First-principles data

Si-site vacancy close to the SiO$_2$/Si$_{0.25}$Ge$_{0.75}$(001) interface with relaxed Si$_{0.25}$Ge$_{0.75}$, 8.0 Å into the Si0.25Ge0.75 from interface 1, at a site bonded to 3 Ge + 1 Si by HISS (remark: one site in one model; one charge is only metastable; includes a wider rearrangement of the stack; not converged with the cell's size; the same calculation in HSE06 missed its lab check) → energy of the -3/-4 transition level relative to the valence-band edge of Si$_{0.25}$Ge$_{0.75}$ 1.43 eV